Computed values

Formula & Space group & Method & Result \\
\hline
tetragonal Ba2LaFe3O8 & P4/mmm & hybrid DFT (HSE06) & calculated Eg 2.21 eV \\
monoclinic Sc2NiGe3 & Cm & DFT (r2SCAN) & reflectance at a wavelength of 450 nm 52 %; reflectance at a wavelength of 550 nm 55 %; reflectance at a wavelength of 633 nm 54 %; reflectance at a wavelength of 650 nm 54 % \\
PbTaF7 & P21/m & DFT (r2SCAN) & E(VB) − E(VB−1) 0.03 eV \\
monoclinic CH2ClF (chlorofluoromethane) & P21 & r2SCAN+rVV10 & Vzz(C) -5.57 ×10²¹ V/m²; electric field gradient asymmetry η at the carbon nucleus 0.74; Vzz(Cl) 33.9 ×10²¹ V/m²; electric field gradient asymmetry η at the chlorine nucleus 0.09; magnitude of the Cl quadrupole coupling constant 67.0 MHz; position of the highest-frequency peak in the chlorine NQR spectrum 33.6 MHz \\